Calculated properties

CaPdMnGe2 (I-4m2, tetragonal) was studied in PBEsol, where its electronic DOS in a window of about ±0.2 eV centered on the Fermi energy equals 0.581 states/eV per atom, its near-EF spin polarization equals 7.11 %, its Voigt–Reuss–Hill shear modulus equals 37.87 GPa, its aggregate Young's modulus Y (VRH) equals 98.89 GPa, its elastic constant C11 equals 132.8 GPa and its elastic constant C12 equals 38.42 GPa.
K2Ag2ZrTe4 (C222, orthorhombic) was studied in PBEsol, where its cell volume per atom equals 32.2 Å3/atom.
Within HSE06, neutral antisite P on the As sublattice (P_As) (site 1 of 2) in Ga7PAs2Sb4 (Imm2, orthorhombic) (28-atom simulation cell, with respect to the elemental phases) (remark: doubtful: it includes the strain energy of another functional's geometry) is found to have an E_f of 0.10 eV.
Within HSE06, a film with its surfaces parallel to the (0001) planes of Zr3In (around 10 angstroms thick, outermost indium swapped out for tin) is found to have an electronic DOS in a window of about ±0.2 eV centered on the Fermi energy of 0.999 states/eV per atom.
Within HSE06, BaSrPtZn (R3m, rhombohedral) is found to have an electronic DOS in a window of about ±0.4 eV centered on the Fermi energy of 0.587 states/eV per atom.
A neutral Li vacancy defect (Vac_Li) in Na2Li2HfO4 (C2/m, monoclinic) (27-atom simulation cell, with respect to the elemental phases) was studied in r2SCAN, where its E_f equals 4.68 eV.
A neutral Al-on-In antisite in In2Ga4AlSb7 (Imm2) (28-atom cell, from the pure elements) was studied in HSE06 (remark: doubtful: it includes the strain energy of another functional's geometry), where its E_f equals -0.17 eV.
Within HSE06, La3NiCu3 (P-1) is found to have an electronic DOS in a window of about ±0.4 eV centered on the Fermi energy of 0.564 states/eV per atom.
Mo substituting for Zr (Mo_Zr) in ZrNbRu2 (P4/mmm, tetragonal) (1 of 8 replaced) was studied in HSE06, where its substitution energy E_sub equals 0.78 eV.
Within LDA, NaRhF6 (Fm-3m, cubic) is found to have an electronic DOS in a window of about ±0.2 eV centered on the Fermi energy of 0.914 states/eV per atom, a near-EF spin polarization of -99.89 % and a maximum spin magnetic moment on a single atom of 1.115 Bohr magnetons.
Neutral antisite In on the Te sublattice (In_Te) in In2Te (P-3m1, trigonal) (supercell size: 54 atoms) was studied in HSE06, where its electronic DOS in a window of about ±0.4 eV centered on the Fermi energy equals 0.259 states/eV per atom.
Within PBEsol, Ge substituting for P (site 4 of 6) in In7P6Sb (P1) (1 in 12) is found to have a calculated HOMO-LUMO gap of 0.000 eV.
V3Ru (Fm-3m) was studied in mBEEF (remark: doubtful: it includes the strain energy of another functional's geometry), where its E_form equals -0.35 eV per atom.
A neutral In vacancy defect (Vac_In) (4-fold site) in RbIn4 (I4/mmm, tetragonal) (supercell size: 25 atoms) was studied in GAM, where its electronic DOS in a window of about ±0.4 eV centered on the Fermi energy equals 0.406 states/eV per atom.
Within DD-RSH-CAM, Ba2MgS2Br2 (Fmmm, orthorhombic) is found to have a calculated band gap of 4.21 eV.
Within r2SCAN, Nb substituting for Pt (Nb_Pt) in moncheite (PtTe2) (Nb doping level: 16.7%) is found to have an electronic DOS in a window of about ±0.4 eV centered on the Fermi energy of 0.334 states/eV per atom.
Within vdW-DF-C09, a (010) slab of Zr2Ti3RuN6 (C2/m, monoclinic) (t_film = 9.2 Å) is found to have an electronic DOS in a window of about ±0.2 eV centered on the Fermi energy of 0.702 states/eV per atom.
Within HSE06+D3(BJ), WMo3Se7Te (Pm, monoclinic) is found to have a calculated maximum bandgap in the neighbourhood of the Fermi energy of 1.280 eV and a calculated HOMO-LUMO gap of 1.280 eV.
Within r2SCAN, the (110) surface of ZnMoO4 (P2/c) (10.8 Å film) is found to have an E_vac − E_CBM of 5.73 eV.
Li substituting for Nb (Li_Nb) in Nb3S4 (P6_3/m, hexagonal) (1 of 12 replaced) was studied in r2SCAN, where its substitution energy E_sub equals 0.29 eV.
Within LDA, the (11-20) surface of Li2NbF6 (P-31m) (9.9 Å film) is found to have an electronic DOS in a window of about ±0.2 eV centered on the Fermi energy of 1.245 states/eV per atom.
Within r2SCAN, Mo substituting for In (Mo_In) (6-fold site) in In3Se4 (R-3m, rhombohedral) (1 of 12 replaced) is found to have an electronic DOS in a window of about ±0.4 eV centered on the Fermi energy of 0.257 states/eV per atom, a near-EF spin polarization of -0.19 % and a maximum spin magnetic moment on a single atom of 2.319 Bohr magnetons.
A neutral Al-on-Zr antisite (site 1 of 3) in Zr3CrAl2C2 (P3m1) (32-atom cell, from the pure elements) was studied in HSE06 (remark: doubtful: it includes the strain energy of another functional's geometry), where its E_f equals 2.11 eV.
ZrTiTe3 (P2_1/m, monoclinic) was studied in PET-OMat-S (machine-learned potential), where its cell volume per atom equals 26.7 Å3/atom.
FeAl6 (Cmcm, orthorhombic) was studied in WC, where its electronic DOS in a window of about ±0.4 eV centered on the Fermi energy equals 0.337 states/eV per atom.
Within HISS+SOC, a (001) film of LaAuIn (about 12 Å thick (on the ordered crystal's own axes)) is found to have a calculated band gap of 0.00 eV.
Au substituting for Ni (Au_Ni) in B2 NiMn (Pm-3m, cubic) (1 of 16 replaced) was studied in BLYP (remark: doubtful: it includes the strain energy of another functional's geometry), where its substitution energy E_sub equals 0.64 eV.
Within PBEsol, the (100) surface of Ge5Si (P21) (11.8 Å film, hydrogen-capped) is found to have an ionization energy of 4.83 eV.
Within WC, a neutral Nb vacancy defect (Vac_Nb) in NbSi2 (P3_112, trigonal) (27-site supercell, μ_Si at the Si-rich limit) (remark: doubtful: it includes the strain energy of another functional's geometry) is found to have an E_f of 2.20 eV.
Within optB88-vdW, a (100) slab of SrCo2Ga2 (P4/nmm, tetragonal) (t_film = 8.3 Å) is found to have an electronic DOS in a window of about ±0.2 eV centered on the Fermi energy of 0.826 states/eV per atom, a near-EF spin polarization of -41.49 % and a maximum spin magnetic moment on a single atom of 1.094 Bohr magnetons.
PtTeSeS3 (P-1, triclinic) was studied in r2SCAN (remark: doubtful: it includes the strain energy of another functional's geometry), where its mixing energy relative to PtTeSe4 and PtTeS4 in the C2/m structure equals -1.715 meV/atom.
Within HSE06, MnFeGa (I4mm) is found to have a magnetic moment of 2.00 μB per atom.